DFT results

α-quartz O$_{2}$Si (P3$_{2}$21), hydrogen interstitial defect next to an oxygen-site vacancy, charge 0, spin 1/2, about C1 symmetry, nucleus: Si with 3 O at 1.62 to 1.64 Å, with the most spin / HSE (remark: this charge is never the stable one; the isotropic part lacks core polarization) / eigenvalue of A(²⁹Si) closest to zero -1109 MHz / ²⁹Si principal hyperfine coupling constant (intermediate in magnitude) -1110 MHz / silicon-29 hyperfine interaction along the principal axis of strongest coupling -1287 MHz
amorphous HfOF2, reaction Hf* + F* + Hhfac(g) → Hf(hfac)* + HF(g) at a top Hf atom (originally bonded to 6 F), 1.39 nm² cell / HSE06-D3(BJ)//r2SCAN+rVV10 (remark: not checked against measurements; a state may be metastable; one site of one small amorphous model) / ligand-uptake reaction energy -0.31 eV